First-principles data

SrPd2Ga4 (space group Pnma, orthorhombic) was studied in r2SCAN, where its Vzz at the Sr nucleus equals 1.73 ×10²¹ V/m², its EFG asymmetry parameter η at the Sr site equals 0.33, its unsigned quadrupole coupling constant (QCC) of Sr equals 12.7 MHz and its maximum strontium nuclear quadrupole resonance (NQR) frequency equals 2.10 MHz.

Within r2SCAN, AgWO4 (space group P2/c, monoclinic) (remark: elastically unstable) is found to have a ρ of 7.82 g cm⁻³.

SrTh(CN2)3 (space group R3, rhombohedral) was studied in r2SCAN, where its ΔE_hull equals 50 meV per atom, its E_coh equals 6.19 eV/atom, its ρ equals 3.51 g cm⁻³ and its E_form (SOC) equals -0.804 eV/atom.

C7H11ClCuN2O (space group P-1) was studied in r2SCAN+rVV10, where its Vzz at the Cu nucleus equals -5.47 ×10²¹ V/m², its EFG asymmetry parameter η at the Cu site equals 0.15, its unsigned quadrupole coupling constant (QCC) of Cu equals 29.1 MHz, its maximum copper nuclear quadrupole resonance (NQR) frequency equals 14.6 MHz, its Vzz at the O nucleus equals -14.7 ×10²¹ V/m² and its EFG asymmetry parameter η at the O site equals 0.77.

Within r2SCAN+U, NbMo2O6 (space group P42nm, tetragonal) is found to have a formation energy from the elements of -2.40 eV/atom.

Mg4Pd2PtAu (space group R-3m, rhombohedral) was studied in r2SCAN, where its mean Bader atomic volume of magnesium equals 5.4 Å^3, its mean Bader atomic volume of palladium equals 24.2 Å^3, its mean Bader atomic volume of platinum equals 29.6 Å^3 and its mean Bader atomic volume of gold equals 28.8 Å^3.

Within r2SCAN, AuSi (space group C2/m, monoclinic) is found to have a nearest-neighbour Si–Si distance of 2.35 angstrom and a shortest Au–Si distance of 2.44 angstrom.

AgZn4Ga (space group C2/m, monoclinic) was studied in r2SCAN, where its electron occupation of the 4p subshell per gallium atom equals 3.4 and its centroid of the occupied Ga 4p PDOS (EF = 0) equals -3.89 eV.

Within r2SCAN+rVV10, CaAtCl (space group C2/m, monoclinic) is found to have a shortest Ca–Cl distance of 2.74 angstrom and a shortest Ca–At distance of 3.21 angstrom.

C16H10N4O5 (space group C2/c, monoclinic) was studied in r2SCAN+rVV10, where its energy spacing of the two uppermost valence bands equals 0.06 eV.

Within r2SCAN, Y4Ga2C (space group I4/mmm, tetragonal) is found to have a density of states at the Fermi energy of 0.082 per eV per atom.

Na5Hf2F13 (space group C2/m, monoclinic) was studied in r2SCAN, where its shortest Hf–F distance equals 2.04 angstrom and its shortest Na–F distance equals 2.28 angstrom.